DFT results

LAK gives Li<sub>2</sub>Tl (space group Cmcm, no. 63) (r2SCAN structure, axes a < c < b) a G/A (ballistic) across (001) of 0.609 ×10¹⁵ S/m², a G/A (ballistic) across (100) of 0.495 ×10¹⁵ S/m², a G/A (ballistic) across (010) of 0.412 ×10¹⁵ S/m², a G/A (ballistic) across (110) of 0.498 ×10¹⁵ S/m², a G/A (ballistic) across (101) of 0.555 ×10¹⁵ S/m² and a G/A (ballistic) across (011) of 0.589 ×10¹⁵ S/m².
HSE gives Au<sub>2</sub>P<sub>2</sub>Pb (space group Cmcm, no. 63) (r2SCAN structure, axes a < c < b) a G/A (ballistic) across (111) of 0.510 ×10¹⁵ S/m².